CaF2-type CoSi₂(111) surface, 9.3 Å thick film
functional: optB86b-vdW
remark: doubtful: it includes the strain energy of another functional's geometry
surface energy: 1.78 J/m²

O1-NiO₂ (P3̄m1), sheet, layer count 1
functional: DFT-LDA
electron affinity: 7.20 eV

GaAl5As6 (Cm), neutral Ga-on-Al antisite (site 2 of 5), 36-atom cell, from the pure elements
functional: DFT (PBEsol)
remark: doubtful: it includes the strain energy of another functional's geometry
formation energy: 0.27 eV

Th₃B₂C₃ (P2/m), S-for-B substitution (S_B), 1 out of 8
functional: r2SCAN meta-GGA
lattice constant a: 3.751 Å
lattice constant b: 3.805 Å
lattice constant c: 9.249 Å
mean distance from the doped site to its nearest neighbour: 1.749 Å
change in volume per atom: 0.294 %

ordered Mg₀.₇₅Zn₀.₂₅O (Cmmm), Ag-for-Zn substitution (Ag_Zn), 1 out of 4
functional: DFT (PBEsol)
lattice constant a: 5.984 Å
lattice constant b: 8.590 Å
lattice constant c: 3.000 Å
mean distance from the doped site to its 6 nearest neighbours: 2.244 Å
change in volume per atom: 2.172 %

Te₂GeO₆ (P2₁/c)
functional: SevenNet-0 (machine-learned potential)
formation energy: -1.28 eV per atom

TaNi2, (110) film, about 11 Å thick, with Fe for the outermost Ni
functional: DFT (PBE)
magnetic moment: 0.44 μB per atom

Pd₄Se(001) surface (P4̄2₁c), 5.6 Å thick film
functional: DFT (PBEsol)
density of states within about 0.2 eV of the Fermi level: 0.816 states/eV per atom